Computed values

We ran r2SCAN meta-GGA on Ca2SnPF3 [P4/nmm] and found that its net moment is 0.00 μB/atom.

When VPO5 [P-1] is calculated with r2SCAN meta-GGA, the shear modulus is 49 GPa and the Young's modulus is 115 GPa.

In experiments on CuAlSe2 (I-42d), the band gap is 2.67 eV (chalcopyrite, 298 K) and the band gap is 2.7 eV (chalcopyrite, direct). We ran HSE06 hybrid DFT on chalcopyrite CuAlSe2 [I-42d] and found that its computed least direct gap is 2.33 eV and its computed band gap with spin-orbit coupling is 2.28 eV.

When the (011) surface of CePtAl [Imm2] is calculated with r2SCAN meta-GGA, the surface energy is 1.04 J/m2.

When the (001) surface of Rb3Cu2O5 [Cmcm] is calculated with r²SCAN+U, the surface energy is 0.21 J/m2.

We ran r²SCAN+DMFT at 600 K with a fixed double counting on Co2PdPtGe2 [P21/m] and found that its magnetic ions' share of the states at the poorer edge of the gap by DMFT, taken as 0 if there is no gap or a wide band sets it is 0.00 %.

We ran r2SCAN meta-GGA on Fe4ZrO8 [C2] and found that its shear modulus is 67 GPa and its Young's modulus is 172 GPa.

When Bi2Co2O5 [Ima2] is calculated with r²SCAN+U+rVV10, the computed least direct gap is 2.22 eV.

Measurements on BiCrO3 (C2/c) find a saturation moment per atom of 0.01 μB (in a saturating field, approximate weak net moment of antiferromagnet, below 120 K). When BiCrO3 [R3c] is calculated with r2SCAN meta-GGA, the net moment is 0.00 μB/atom.

When LaW2N3 [C2/m] is calculated with r2SCAN meta-GGA, the volume is 12.5 Å³/atom.

When Zn3MoO5 [P1] is calculated with r2SCAN meta-GGA (remark: the magnetic order is undecided), the largest atomic moment is 0.70 μB and the magnetisation is 0.00 T.

When Au5Ge2As3 [P-1] (no spin) is calculated with r²SCAN+rVV10, the density is 10.93 g/cm³, the cohesive energy is 3.68 eV/atom and the states at Fermi level is 0.167 per eV per atom.

We ran r2SCAN meta-GGA on ScFeP [Pnma] and found that its density is 5.05 g/cm³, its energy above competing phases is 63 meV/atom, its cohesive energy is 5.09 eV/atom and its states at Fermi level is 0.19 per eV per atom.

We ran HSE06 hybrid DFT on ordered ZnTe0.75Se0.25 [I-42m] and found that its computed least direct gap is 2.16 eV and its computed band gap with spin-orbit coupling is 1.89 eV.

When BaMoAgP3 [P-1] is calculated with r2SCAN meta-GGA, the energy of formation is -0.64 eV/atom.

When TcAg2Zn [R-3m] is calculated with r2SCAN meta-GGA, the volume is 15.6 Å³/atom.

We ran r2SCAN meta-GGA on ZrFe5Ge [Pmma] and found that its energy of formation is -0.21 eV/atom.

We ran r²SCAN+U on SrMn(CO3)2 [P21] and found that its energy of formation is -2.16 eV/atom.

We ran r²SCAN+rVV10 on LiBiS2 [P-3m1] and found that its volume is 21.5 Å³/atom.

We ran r2SCAN meta-GGA on the (010) face of MoMn2C [Pnma] and found that its surface energy is 2.27 J/m2.

We ran r²SCAN+rVV10 on Mn2Sc2S5 [P2/m] and found that its density is 3.33 g/cm³, its energy above competing phases is 15 meV/atom and its cohesive energy is 5.13 eV/atom.

When Mn3AlSi2 [P4mm] is calculated with r2SCAN meta-GGA, the density is 4.97 g/cm³, the cohesive energy is 4.01 eV/atom and the states at Fermi level is 0.576 per eV per atom.

We ran r2SCAN meta-GGA on MgNiAl5 [Cmc21] and found that its net moment is 0.00 μB/atom.

We ran r2SCAN meta-GGA on Ti5Fe2GeC5 [P4/mmm] and found that its largest atomic moment is 2.13 μB, its magnetisation is 0.00 T, its size of the spin polarisation at Fermi level is 0.00 % and its lead of parallel spins over the best other order is -94.5 meV per magnetic atom.